Simulation summary

When the (100) surface plane of B₂CLuNi₂ (space group #139) (3.5 Å film) is calculated with r2SCAN, the DOS within ~0.2 eV of E_F is 0.508 states/eV per atom.